First-principles data

When a NaCaMn₂H₂P₃O₁₂(110) slab in C2/c, monoclinic (terminated by O over O and MnH₂O, from the bulk band edges) is calculated with r²SCAN+U, the E_vac − E_CBM is 2.10 eV.